Computed values

loss of OH from SiCl(OH)$_{2}$ to give SiCl(OH) in the gas phase by ωB97M-V//ωB97X-D3(BJ) (remark: not checked against measurements) → energy required to break the bond at T = 0 K 3.25 eV
the gas-phase dissociation GaMe(NH2) → Ga(NH2) + CH3 by PBE0-D3(BJ)//ωB97X-D3(BJ) (remark: not checked against measurements) → energy required to break the bond at T = 0 K 1.15 eV
loss of OH from TaO(OH)$_{3}$ to give TaO(OH)$_{2}$ in the gas phase by CCSD(T)//ωB97X-D3(BJ) (remark: not checked against measurements) → energy required to break the bond at T = 0 K 5.49 eV
the gas-phase dissociation SiPh(OMe)3 → SiPh(OMe)2 + OCH3 by ωB97M-V//ωB97X-D3(BJ) (remark: not checked against measurements) → energy required to break the bond at T = 0 K 5.29 eV
gas-phase dissociation styrene → C8H7 (SMILES [CH]=Cc1ccccc1) + H by PBE0-D3(BJ)//ωB97X-D3(BJ) (remark: not checked against measurements) → energy required to break the bond at T = 0 K 4.58 eV
reaction VCl$_{3}$I(g) → VCl$_{3}$(g) + I(g) by PBE0-D3(BJ)//ωB97X-D3(BJ) (remark: not checked against measurements) → energy required to break the bond at T = 0 K 1.72 eV
gas-phase dissociation ZrEtCl3 → ZrCl3 + C2H5 by B2GP-PLYP-D3(BJ)//ωB97X-D3(BJ) (remark: not checked against measurements) → energy required to break the bond at T = 0 K 2.85 eV
loss of SH from B(SH)$_{3}$ to give B(SH)$_{2}$ in the gas phase by PBE0-D3(BJ)//ωB97X-D3(BJ) (remark: not checked against measurements) → energy required to break the bond at T = 0 K 4.23 eV
gas-phase dissociation LaCl2(SMe) → LaCl2 + SMe by CCSD(T)//ωB97X-D3(BJ) (remark: not checked against measurements) → energy required to break the bond at T = 0 K 3.74 eV
the gas-phase dissociation InH3(NH3) → InH3 + NH3 by PBE0-D3(BJ)//ωB97X-D3(BJ) (remark: not checked against measurements) → energy required to break the bond at T = 0 K 0.72 eV
reaction MoF$_{2}$Cl(g) → MoF$_{2}$(g) + Cl(g) by ωB97M-V//ωB97X-D3(BJ) (remark: not checked against measurements) → energy required to break the bond at T = 0 K 4.17 eV
gas-phase dissociation HfCl2(NMe2) → HfCl2 + NMe2 by CCSD(T)//ωB97X-D3(BJ) (remark: not checked against measurements; spin-contaminated) → energy required to break the bond at T = 0 K 4.10 eV
gas-phase dissociation SiHMe(OEt)2 → SiH(OEt)2 + CH3 by ωB97M-V//ωB97X-D3(BJ) (remark: not checked against measurements) → energy required to break the bond at T = 0 K 4.12 eV
reaction Zr(SiCl$_{3}$)Cl$_{3}$(g) → Zr(SiCl$_{3}$)Cl$_{2}$(g) + Cl(g) by B2GP-PLYP-D3(BJ)//ωB97X-D3(BJ) (remark: not checked against measurements) → energy required to break the bond at T = 0 K 4.61 eV
reaction CHBr$_{3}$(g) → CBr$_{3}$(g) + H(g) by r2SCAN-D4//ωB97X-D3(BJ) (remark: not checked against measurements) → energy required to break the bond at T = 0 K 3.72 eV
reaction V(O)H(g) → VO(g) + H(g) by B2GP-PLYP-D3(BJ)//ωB97X-D3(BJ) (remark: not checked against measurements) → energy required to break the bond at T = 0 K 2.39 eV
reaction TeCl(SH)(g) → Te(SH)(g) + Cl(g) by PBE0-D3(BJ)//ωB97X-D3(BJ) (remark: not checked against measurements) → energy required to break the bond at T = 0 K 2.61 eV
gas-phase dissociation SnMeI2 → SnMeI + I by PBE0-D3(BJ)//ωB97X-D3(BJ) (remark: not checked against measurements) → energy required to break the bond at T = 0 K 1.56 eV
the gas-phase dissociation CHClI → CHCl + I by r2SCAN-D4//ωB97X-D3(BJ) (remark: not checked against measurements; a ground state's spin is unsure) → energy required to break the bond at T = 0 K 2.51 eV
gas-phase dissociation ZnEt(NiPr2) → Zn(NiPr2) + C2H5 by r2SCAN-D4//ωB97X-D3(BJ) (remark: not checked against measurements) → energy required to break the bond at T = 0 K 2.78 eV
dissociation of an isolated Ni(allyl) molecule into atomic nickel and an allyl radical by r2SCAN-D4//ωB97X-D3(BJ) (remark: not checked against measurements; an electronic state is unsure) → energy required to break the bond at T = 0 K 2.06 eV
the gas-phase dissociation NiPr → CH3CHN + CH3, parent molecule: isopropylnitrene by ωB97M-V//ωB97X-D3(BJ) (remark: not checked against measurements) → energy required to break the bond at T = 0 K 0.86 eV
the gas-phase dissociation AlMe2Ph → AlMe2 + Ph by ωB97M-V//ωB97X-D3(BJ) (remark: not checked against measurements) → energy required to break the bond at T = 0 K 4.13 eV
gas-phase dissociation NMe2Pr → (CH3)2NCH2CH2 + CH3, parent molecule: N,N-dimethylpropylamine by r2SCAN-D4//ωB97X-D3(BJ) (remark: not checked against measurements) → energy required to break the bond at T = 0 K 3.38 eV